Computed values

Q: What does r²SCAN give for C₁₂Sb₂Ta₁₃ (P-3m1)?
A: The magnetic moment is 0.0 μB/atom.

Task: estimate the PBEsol result for Hf7Nb2N9 (Fm-3m).
Answer: formation energy -1.7 eV/atom